{"compound": "monoclinic C₇H₈N₄S", "space_group": "P2₁", "method": "HSE06+D3", "cell parameter a [angstrom]": 4.441, "b [angstrom]": 5.284, "unit-cell parameter c [angstrom]": 17.39, "ρ_calc [g/cm³]": 1.471, "avg. NN distance rNN [angstrom]": 1.188, "conventional unit-cell parameter β [degrees]": 94.09}